PET-MAD-S 1.6 (machine-learned potential) gives Na9TaV2Te12 (sodium tantalum vanadium telluride) (P3m1, no. 156) (remark: doubtful: the cell and its end members may not have kept one structure) a Na3VTe4–Na3TaTe4 mixing energy (I-43m endmembers as reference) of 0.424 meV/atom.
DFT (PBEsol) predicts that Na9Ta2VTe12 (sodium tantalum vanadium telluride) (P3m1, no. 156) (remark: doubtful: the cell and its end members may not have kept one structure) has a Na3VTe4–Na3TaTe4 mixing energy (I-43m endmembers as reference) of 0.952 meV/atom.